Simulation summary

According to r2SCAN+rVV10, HgGa$_{2}$Te$_{3}$Se (space group P1) has a per-atom electron population of the occupied Hg(5d) states of 10, a VBM-referenced center of mass of the occupied Hg 5d partial DOS of -6.80 eV, a per-atom electron population of the occupied Ga(4s) states of 1.1, a VBM-referenced center of mass of the occupied Ga 4s partial DOS of -6.99 eV, a per-atom electron population of the occupied Ga(4p) states of 1.9 and a per-atom electron population of the occupied Te(5s) states of 1.7.
According to r²SCAN, Ti$_{2}$CuGe$_{2}$ (space group C2/m) has a per-atom electron population of the occupied Ge(4p) states of 3.2 and a normalized first moment of the occupied Ge 4p projected density of states about E$_{F}$ of -3.71 eV.